crystal, space group, system, method, DOS near EF (about ±0.4 eV) [states/eV per atom]
CaNi2Ga, P63/mmc, "neutral Ni-on-Ga antisite, 32-atom cell", WC, 0.690